First-principles data

formula & space group & theory & formation energy [eV per atom] \\
\hline
Cd$_2$Sn$_3$S$_8$ & R-3m & HSE06+D3 & -0.51 \\
Ir$_3$PdSn$_4$ & P2$_1$/c & LDA & -0.32 \\